Q: What does PET-OMat-S (machine-learned potential) give for LaOsSi3 in I4mm, no. 107 (-3% biaxial strain in the (001) plane)?
A: The lowest optical phonon frequency at Γ (imaginary shown as negative) is 119.0 cm^-1.

Q: What does HSEsol give for ordered Cd0.6Zn0.4Te in R3m, no. 160 (+3% uniaxial strain along [11-20])?
A: The volume is 31.8 A^3/atom.

Task: estimate the DFT (PBEsol) result for Nb3Ta4 in I4/mmm, no. 139.
Answer: volume 17.6 A^3/atom

Task: estimate the hybrid DFT (HSE06) result for ordered CaIn1.5Ga0.5Te4 in Pm, no. 6.
Answer: theoretical bandgap 1.40 eV

Task: estimate the hybrid DFT (HSE06) result for Na2ZnO2 in I4/mmm.
Answer: theoretical min. direct gap 3.340 eV

Task: estimate the DFT (r2SCAN) result for ordered Ga0.2Al0.8P0.2As0.8 in Imm2, no. 44 (at 3 GPa).
Answer: cell length a 3.939 Å, unit-cell parameter b 19.69 Å, unit cell dimension c 5.563 Å, mass per unit volume 3.913 g cm⁻³, average nearest-neighbor distance ⟨d_NN⟩ 2.394 Å and minimum distance from Ga to its nearest neighbors 2.371 Å

Q: What does DD-r2SCANH give for Br2O2Sr2Zn in C2/m, no. 12?
A: The theoretical bandgap is 6.47 eV.

Task: estimate the optB88-vdW result for Ga6N2P2BiSb in P1.
Answer: electronic density of states near the Fermi level (within about 0.4 eV) 0.168 states/eV per atom

Q: What does hybrid DFT (HSE06) give for niobium(III) nitride (NbN) in Pm-3m, no. 221?
A: The lowest optical phonon frequency at Γ (imaginary shown as negative) is 166.8 cm^-1.

Q: What does HSE03 give for Ru2Si2Sr in I4/mmm, no. 139?
A: The lowest optical phonon frequency at Γ (imaginary shown as negative) is 123.1 cm^-1.

Q: What does DFT (PBEsol) give for Rh3Zn in Pm-3m?
A: The E_f is -0.09 eV per atom.

Q: What does AM05 give for FeMg3Sc2 in P4/mmm, no. 123?
A: The E_f is -0.09 eV per atom.

Q: What does hybrid DFT (HSE06) give for I4In2Se in I4/mmm, no. 139?
A: The cell length a is 8.112 Å, the unit cell dimension c is 9.046 Å, the mass per unit volume is 4.553 g cm⁻³ and the average nearest-neighbor distance ⟨d_NN⟩ is 3.040 Å.

Q: What does hybrid DFT (HSE06) give for Cs2S4SnTh in P2/m, no. 10?
A: The theoretical bandgap is 1.90 eV.

Q: What does WC give for Al3As2Sb in P3m1, no. 156?
A: The average electron effective mass is 0.09 m_0.

Q: What does DFT (r2SCAN) give for Cd2InGa3O8 in R-3m?
A: The volume is 12.0 A^3/atom.

Q: What does DFT-LDA give for AuPt5 in P4/mmm, no. 123 (at 15 GPa)?
A: The volume is 14.4 A^3/atom.

Q: What does optPBE-vdW give for LiMgRbTe2 in I-4m2, no. 119?
A: The average electron effective mass is 0.21 m_0.

Task: estimate the MACE-MPA-0 (machine-learned potential) result for WAlO4 in Cmmm (+3.6% biaxial strain in the (010) plane, other dimensions held) (remark: doubtful: it relaxed to a cell whose proportions differ from the given one's by over 8%).
Answer: lowest optical phonon frequency at Γ (imaginary shown as negative) -83.24 cm^-1

Q: What does DFT (r2SCAN) give for ordered Ba0.25Sr0.5Ca0.25Se0.25S0.75 in Pm, no. 6?
A: The volume is 28.8 A^3/atom.

Task: estimate the DFT (r2SCAN) result for potassium azide (KN3) in R-3m, no. 166 (+2.25% shear strain between [1-100] and [11-20]).
Answer: theoretical bandgap 4.66 eV

Q: What does DFT (PBEsol) give for As2Ba3Cd3H3Sb in R3, no. 146 (remark: without LO-TO splitting)?
A: The highest phonon wavenumber at q = 0 (without LO–TO splitting) is 1050 cm^-1.

Task: estimate the HSE06+BSE result for CaLaO6SrTa in Cm, no. 8 (remark: doubtful).
Answer: E_b (lowest direct exciton) 0.693 eV and n_BSE(589 nm) 2.137

Q: What does PET-OMat-S (machine-learned potential) give for InBiS2 in P2/c?
A: The E_f is -0.39 eV per atom.